Calculated properties

[HSE06 on r2SCAN geometries] amorphous InGaZnO4, O atom (bonded to 2 In and 1 Ga; 3.43 Å from the defect) at interstitial H (charge -1; as a hydroxyl; nearest metals Zn at 2.3 Å, Ga at 2.5 Å, Zn at 2.8 Å, Ga at 2.9 Å and Ga at 3.2 Å) (remark: such values missed their lab check; a learned potential made the glass; it may ionize in a larger cell; metals trap two of the electrons, and in HSE06 such forms are almost never as stable as charge +1; includes a lasting rearrangement of the glass): ¹⁷O QCC (C_Q) = 3.81 MHz